Computed values

crystal	space group	case	method	remark	result
amorphous Ga-Zn mixed oxide with a molar Ga-to-Zn ratio of 1:5	-	O atom (bonded to 4 Zn; 3.57 Å from the defect) at an O vacancy holding one H (charge +1; as H on metal; the missing O was bonded to 1 Ga and 3 Zn; nearest metals Ga at 1.8 Å, Zn at 2.0 Å, Zn at 2.5 Å, Zn at 2.7 Å and Ga at 3.2 Å)	HSE06 on r2SCAN geometries	such values missed their lab check; a learned potential made the glass	NQCC C_Q for ¹⁷O 2.33 MHz
Co	P6_3/mmc, no. 194	under uniaxial tension along [2-1-10], all other stress components relaxed	PBEsol	not checked against measurements; the functionals may not fail in the same way	ε_eng at peak tensile stress 8.1 %
wurtzite AlN	P63mc	Si on Al's site next to Y on Al's site, charge -1	r2SCAN	such values missed their lab check, which had only other elements	Al 2p binding energy shift relative to defect-free bulk in the initial-state approximation (single atom 4.0 Å from the defect centre) -0.62 eV
CuBe	Pm-3m	in shear on (110) along [1-11], other stresses relaxed	r2SCAN	-	τ_true(γ = 1.4%) 0.73 GPa; τ_true(γ = 3.5%) 1.67 GPa; τ_true(γ = 7%) 3.00 GPa; τ_true(γ = 10.5%) 4.04 GPa; τ_true(γ = 12.2%) 4.14 GPa; τ_true(γ = 14%) 4.31 GPa